## TiSi3C4 (No. 115)
PBEsol results
remark: doubtful
static dielectric constant: 14.7

## ordered Cs0.5Na0.5MgSb0.25As0.75 (No. 107), biaxially strained by -2.4% in the (001) plane
PBEsol results
remark: doubtful
static dielectric constant: 12.7

## SrZn2O3 (Immm)
PBEsol results
static dielectric constant: 25.9

## SiCN2 (No. 31), (001) biaxial strain, ε∥ = +3%, ε⊥ = 0
r2SCAN results
static dielectric constant: 8.4

## ordered In0.6Al0.4P0.8As0.2 (No. 44)
PBEsol results
remark: doubtful
static dielectric constant: 12.8

## NaAcPb2Se4 (sodium actinium lead selenide) (No. 139)
PBEsol results
remark: doubtful
static dielectric constant: 75.9

## Ac2SeSCl2 (No. 115)
r2SCAN results
static dielectric constant: 12.3

## CdAl4As4S (No. 160), biaxially strained by -1% in the (10-10) plane
r2SCAN results
static dielectric constant: 10.0

## Cd2Zn2STe3 (Pmm2)
PBEsol results
remark: doubtful
static dielectric constant: 11.9

## SiN2 (No. 205)
N12 results
static dielectric constant: 11.1

## Hg2SiSe4 (No. 82)
PBEsol results
remark: doubtful
static dielectric constant: 17.2

## 2H-AgAlO2, [0001] axis strained by +3%, remaining dimensions unchanged
PBEsol+D3(BJ) results
static dielectric constant: 11.1

## BaPdO3 (barium palladium oxide) (No. 186), +1.2% strain applied along the [11-20] axis
PBEsol results
static dielectric constant: 15.2

## spinel Ge3N4, [111] axis strained by +3%, remaining dimensions unchanged
PBEsol results
static dielectric constant: 16.7
experiment: Ge3N4 (phase not stated): static permittivity = 6.5 (film)

## LuInC3N6 (No. 146)
r2SCAN results
static dielectric constant: 8.6

## CaMg2CdO4 (Cmmm), -3% biaxial strain in the (001) plane
r2SCAN results
remark: doubtful: two programs disagree under PBEsol
static dielectric constant: 28.0

## CaAl2ZrO6 (calcium aluminum zirconium oxide) (No. 146)
r2SCAN results
static dielectric constant: 14.9

## Li4Ag3AuS4 (C2/m)
PBEsol results
static dielectric constant: 9.2

## GaVO4 (gallium vanadium oxide) (No. 63)
PBEsol results
static dielectric constant: 10.8

## alpha-B, +0.75% strain applied along the [11-20] axis
PBEsol results
static dielectric constant: 9.6
experiment: unstrained B (phase not stated): static permittivity = 13 (at 0.5 MHz)

## AlAsO4 (No. 63)
PBEsol results
static dielectric constant: 9.3

## ordered SrSi0.5Ge0.5O3 (No. 225)
r2SCAN results
static dielectric constant: 19.5

## KY2NbO6 (potassium yttrium niobium oxide) (No. 146)
PBEsol results
static dielectric constant: 15.3

## Sb2SO6 (No. 15)
PBEsol results
static dielectric constant: 19.5

## Na3SeO4F (No. 215)
PBEsol results
static dielectric constant: 7.4

## ScPO4 (No. 65)
PBEsol results
remark: doubtful
static dielectric constant: 27.0

## Ba2CN2O (No. 166)
PBEsol results
static dielectric constant: 23.4

## RbCdIrBr4Cl2 (No. 5)
PBEsol results
static dielectric constant: 6.3

## 2H-GaP, biaxially strained by +1.5% in the (11-20) plane
r2SCAN results
static dielectric constant: 11.4
experiment: unstrained GaP (zincblende, F-43m): static permittivity = 11.1 (298 K)

## R-Nb2O5, [010] axis strained by +2%, remaining dimensions unchanged
PBEsol results
static dielectric constant: 32.4
experiment: unstrained Nb2O5 (amorphous): static permittivity = 41.4 (ac value)

## tetragonal LiBO2
PBEsol results
static dielectric constant: 7.8

## BaHBrCl (No. 6), (001) biaxial strain, ε∥ = +1%, ε⊥ = 0
PBEsol results
static dielectric constant: 9.3